crystal; space group; case; measured; theory; remark; result
AsCuPYZn; P3m1, #156; -; -; r2SCAN; -; enthalpy of formation -0.8 eV atom⁻¹
MgMnO2; R-3m, #166; temperature: 300; -; Boltzmann equation in PET-OMat, on a structure that the potential relaxed and DFT didn't; -; "average phonon thermal conductivity at room temperature from Boltzmann transport with an ML potential 12.56 W/(m·K); maximum directional lattice thermal conductivity κ_lat at room temperature (BTE with MLIP force constants) 13.11 W/(m·K); smallest eigenvalue of κ_lat (ML potential, phonon BTE, T = 300 K) 11.46 W/(m·K); anisotropy factor κ_lat(max)/κ_lat(min) at room temperature from the BTE with MLIP force constants 1.14; isotropic average of κl at room temperature in the absence of isotopic disorder (MLFF-based Boltzmann transport calculation) 12.72 W/(m·K); avg. phonon linewidth/frequency (300 K, BTE, ML potential) 2.30 %"
Ba3Hf2NaNb2O12; P-4m2, #115; -; -; r2SCAN; -; "transport spin polarisation Pt (negative for minority spin) 0.00 %; smallest principal value of the plasma frequency tensor 2.48 eV; largest principal plasma frequency 2.51 eV; electron mean free path–resistivity product λρ_0 32.3 10⁻¹⁶ Ω m²; best-axis resistivity scaling figure of merit ρ0 × λ 32.2 10⁻¹⁶ Ω m²; resistivity scaling figure of merit ρ0 × λ (worst axis) 32.4 10⁻¹⁶ Ω m²"
Al2Ge4O9; R3, #146; -; -; HSE06; -; volume per atom 13 Å3/atom
Ag2AsBiNi2O12V2; C2/c, #15; -; -; r²SCAN+U; the magnetic order is undecided; "site magnetic moment (max.) 1.71 μ_B; magnetisation μ0M 0.18 T; energetic preference for ferromagnetism over the lowest-lying alternative ordering 0.0 meV per magnetic atom"
CaN4; P4/mbm, #127; -; -; r2SCAN; -; total magnetic moment per atom 0.0 μB/atom
2H-BaNiO3; -; temperature: 900, bands: hse06, carriers: electrons, doping: 19; -; r²SCAN's bands fitted to HSE06's (with spin-orbit coupling); -; electronic band gap used (HSE06 hybrid functional, spin-orbit effects included) 3.20 eV
BCoRu2 (101); Pnma, #62; -; -; r2SCAN; -; work function 4.6 eV
BaLi2SiTe4; I-42m, #121; temperature: 300, bands: hse06, doping: 19; -; r²SCAN's bands fitted to HSE06's (with spin-orbit coupling); -; band gap Eg used in the calculation (HSE06 including spin–orbit interaction, overlap counted as negative) 1.34 eV
MoO3; Pc, #7; -; MoO3 (orthorhombic, Pnma): density = 4.69 g/cm³; r²SCAN+U; -; "ρ_calc 4.48 g/cm³; ΔE vs. competing phases 5 meV atom⁻¹"
AlLiO20Pd4Zn14; P-42m, #111; temperature: 300, grain: 20; -; Boltzmann equation in r²SCAN; -; "lattice thermal conductivity (κxx + κyy + κzz)/3 at room temperature (r2SCAN, BTE) 17.10 W/(m·K); worst-direction phonon thermal conductivity kph at room temperature (Boltzmann transport, r2SCAN) 10.22 W/(m·K); lattice thermal conductivity anisotropy ratio κ_max/κ_min at room temperature (BTE, r2SCAN) 2.01; r2SCAN Boltzmann-equation mean phonon linewidth relative to frequency at room temperature 0.74 %; ratio of coherence conductivity κc to total lattice thermal conductivity κL at room temperature (BTE with the r2SCAN functional) 4.29 %; mean phonon thermal conductivity κph at room temperature and 20 nm grain size calculated with the r2SCAN functional 5.7 W/(m·K)"
Hf8S; P-62m, #189; -; -; PBEsol; -; computed energy gap 0.0 eV
Te4TlY; P4/mcc, #124; -; -; r²SCAN+rVV10; -; K0 40 GPa
AsInS4; I-4, #82; -; -; r²SCAN+rVV10; -; computed minimum direct energy gap 2.56 eV
ErIO; P4/ncc, #130; -; -; r²SCAN+rVV10; 4f levels left out; computed energy gap 3.9 eV
AlB4Be; P6/mmm, #191; -; -; r2SCAN; -; computed energy gap 0.0 eV